formula; space group; method; highest polar longitudinal frequency [cm-1]
half-Heusler RuNbSb; -; r²SCAN; 297
FeTlI3; #62; r2SCAN+U+rVV10 and PBEsol+U; 190
Mg3N2; Ia-3; r²SCAN; 677
Zn2CdMgSe4; #121; r2SCAN and r2SCAN+rVV10; 329